DFT results

Pd7 Pt3(100) surface (C2/m), 6.9 Å film; HSEsol (remark: doubtful: it includes the strain energy of another functional's geometry); surface energy σ: 2.00 J/m^2
Ca2 Cu3 O5 (Cmmm), Ag incorporated on the Ca sublattice (Ag_Ca), 1 in 8; DFT (PBEsol); energy of substitution: 6.35 eV
Ag1 Mg1 Sr6(100) surface (I4/mmm), 8.6 Å film; BLYP (remark: doubtful: it includes the strain energy of another functional's geometry); surface energy σ: 0.39 J/m^2
Ir1 Mg1 Pt1 Ti1(100) surface (I-4m2), 6.2 Å film; DFT (PBEsol); surface energy σ: 2.14 J/m^2
Ag1 Au1 Ni2 Sn4 (C2/m), neutral Au-on-Ni antisite (Au_Ni), 32-atom cell; r2SCAN meta-GGA; mean outward displacement of first-shell atoms from the defect site: 0.130 angstrom; maximum host-atom displacement: 0.160 angstrom
Cd1 Mg1 Te5 Zn3(010) surface (Cm), 8.8 Å film; WC; calculated Eg (direct): 1.987 eV
EuRu2As2 (I4/mmm), (101) surface, 7.7 Å film; DFT (PBEsol); average nearest-neighbor distance ⟨dNN⟩: 2.525 angstrom; separation of the film's two opposite outermost atomic planes: 6.771 angstrom; shortest interatomic distance: 2.348 angstrom
Co1 Ir1 Ta1 (P63/mmc); r2SCAN meta-GGA; N(E) within ~0.2 eV of EF: 0.697 states/eV per atom
Mg2GaAl3O8 (R3m), neutral O vacancy (next to 3 Al and 1 Mg), 56-atom cell, from the pure elements; HSE06 hybrid DFT (remark: doubtful: it includes the strain energy of another functional's geometry); energy of formation: 6.89 eV
Ag1 Al2 Au2 Sr1(10-10) surface (P-3m1), 11.5 Å film; TM; N(E) within ~0.2 eV of EF: 0.518 states/eV per atom
Ni1 Ru4 (Immm); MACE-MPA-0 (machine-learned potential); enthalpy of formation: 0.12 eV atom⁻¹
tugtupite (Na4BeAlSi4O12Cl), neutral missing Si atom (v_Si), 46-atom cell; SCAN0; calculated E_LUMO − E_HOMO: 3.277 eV; total spin moment ms of the cell: 4 μB; largest on-site spin moment: 0.912 μB
ordered CoIn0.2Al0.8(101) surface (P4/mmm), 8.4 Å film; DFT (PBEsol); surface energy σ: 2.64 J/m^2
As2 Pd7 Te2 Zn1 (C2/m), In incorporated on the Pd sublattice (In_Pd) (6-fold site), 1 in 28; r2SCAN meta-GGA; cell parameter a: 5.609 angstrom; b-axis length: 5.612 angstrom; lattice parameter c: 14.81 angstrom; mean dopant-site bond length (CN = 6): 2.884 angstrom; ΔV_atom/V_atom: 1.393 %
Co1 In1 S3 Ti1 (P21/m), Zr incorporated on the Ti sublattice (Zr_Ti), 1 in 6; PBEsol+DMFT; largest persistent d-electron local moment in the paramagnet: 0.787 μB; max. d-shell μ_inst: 1.570 μB
Ag1 Pt2 Se4 (P2/m), Cl incorporated on the Se sublattice (Cl_Se) (next to 1 Ag and 3 Pt), 1 in 16; r2SCAN meta-GGA; energy of substitution: 0.57 eV
V4AuC2S (P-6m2); DFT (PBEsol); mean atomic volume: 11.5 Å³/atom
Ge1 Hg1 Se1(100) surface (Pmn21), 7.8 Å film; r2SCAN meta-GGA; surface energy σ: 0.21 J/m^2
Ba1 Cr1 O4 (Cmcm); DFT (PBEsol); enthalpy of formation: -2.48 eV atom⁻¹ [lab value: Ba1 Cr1 O4 (Pnma): formation enthalpy -1429 kJ/mol (298 K)]
As6 La5 Y1 (C2/m), neutral Y self-interstitial (Y_i), 36-atom cell, from the pure elements; r2SCAN+SOC (remark: doubtful: it includes the strain energy of another functional's geometry); energy of formation: 2.41 eV
Ir1 Rh3(110) surface (Pmmm), 10.9 Å film; r2SCAN+SOC; surface energy σ: 2.33 J/m^2
Ag1 In1 Sr3, (001) slab, about 11 Å thick ({110} on the underlying tetragonal axes); MVS (remark: doubtful); N(E) within ~0.2 eV of EF: 0.748 states/eV per atom
H6 Na2 Pd1 (Fm-3m); HSE06 hybrid DFT; enthalpy of formation: -0.24 eV atom⁻¹
Hf1 S9 Se1 Sn4 (Cm); r2SCAN+D3(BJ)-ATM (remark: doubtful); hole effective mass (harmonic mean over directions): 0.482 m0
Gd1 P1 (Fm-3m); DFT (PBEsol); cell parameter a: 5.654 angstrom; mass density: 6.919 g/cm3; average nearest-neighbor distance ⟨dNN⟩: 2.827 angstrom; shortest interatomic distance: 2.827 angstrom [lab value: a = 5.729 Å, density 6.668 g/cm³ (X-ray)]
Ta2VPd9 (P4/mmm), neutral Pd-on-Ta antisite, 24-atom cell, from the pure elements; DFT (PBEsol) (remark: not the ground state); energy of formation: 0.18 eV
Ag1 Cu2 Li3 P2 S8 (C2); DFT (PBEsol); enthalpy of formation: -0.62 eV atom⁻¹
As (P-3m1); PBEsol+D3(BJ); calculated energy band gap: 0.00 eV [lab value: As (amorphous): band gap 1.18 eV (300 K)]
Cd5 Mg1 Te7 Zn1 (R3m), neutral missing Te atom (v_Te) (site 6 of 7), 42-atom cell, from the pure elements; r2SCAN meta-GGA; energy of formation: 2.85 eV
HfCu2In, (110) film, about 9 Å thick, with Au for the outermost Cu; TM; electron work function: 4.78 eV
Br3 Fr1 Rb2(10-10) surface (P-3m1), 8.6 Å film; HSE06 hybrid DFT; ionization energy: 5.66 eV
SrNiH6 (R-3m), (11-20) surface, 7.0 Å film; HSEsol+SOC; EA: 3.21 eV